Simulation summary

PET-OMAD-S (machine-learned potential) predicts that Sr2Hg4CdTl (space group R-3m) has a G_H of 8.58 GPa, an aggregate Young's modulus Y (VRH) of 23.98 GPa, an elastic stiffness coefficient c11 of 53.63 GPa, an elastic stiffness coefficient c12 of 32.78 GPa, an elastic stiffness coefficient c13 of 28.50 GPa and an elastic stiffness coefficient c33 of 60.45 GPa.

rSCAN predicts that Nb4P2O (space group P-6m2) (at 4 GPa) has a D(E) averaged from about 0.2 eV below to about 0.2 eV above E_F of 0.438 states/eV per atom.

PBE+D3(BJ) gives AlB₃N₄ (space group Imm2) (at 1 gigapascals) a longest center-to-vertex distance in the N coordination polyhedron of 1.567 angstrom and a change in cell volume of -3.125 %.

r2SCAN gives Ba₃AsPO₈ (space group R3m) ([0001] axis strained uniaxially by +4.5%) an a of 5.638 angstrom, a cell parameter along the c axis of 22.12 angstrom, a crystallographic density D_x of 5.284 g/cm³, an average nearest-neighbor distance of 1.886 angstrom, a shortest O–X distance (X in the first shell) of 1.542 angstrom and a longest center-to-vertex distance in the O coordination polyhedron of 1.705 angstrom.

PBE gives TaTiCo6Al4 (space group Pmm2) (-0.5% biaxial strain in the (001) plane) a magnetization M of 0.25 Bohr magnetons per atom.

MACE-MPA-0 (machine-learned potential) predicts that rutile (titanium dioxide) (+0.75% (001) biaxial strain) has a lowest zone-centre optic mode frequency (negative when imaginary) of -118.9 cm^-1.

SevenNet-l3i5 (machine-learned potential) gives CaNdZnTaO6 (space group F-43m) a lowest zone-centre optic mode frequency (negative when imaginary) of -257.2 cm^-1.

PBE gives HfSi₄C₅ (space group R3m) a crystallographic density D_x of 5.043 g/cm³, an average nearest-neighbor distance of 1.926 angstrom, an a of 3.172 angstrom, a cell parameter along the c axis of 39.77 angstrom and an average distance from the Hf site to its 4 nearest neighbors of 2.116 angstrom.